{"formula": "HCl adsorbed on Co(0001)", "xc": "rev-vdW-DF2", "minimum adsorbate–surface Cl–Co distance [Å]": 2.63, "length of the Cl–H bond in the adsorbed state [Å]": 1.30}